## Ag3Cu3P2S8 [P1], Mg on Cu's site, site 1a at 0.49 0.84 0.25, in the growth that favours it most
r2SCAN with HSE06 band edges results
remark: further charges may be stable
charge-state +1 formation energy (EF at the VB maximum): -0.06 eV
charge-state 0 formation energy (EF at the VB maximum): 2.02 eV
charge-state -1 formation energy (EF at the VB maximum): 4.02 eV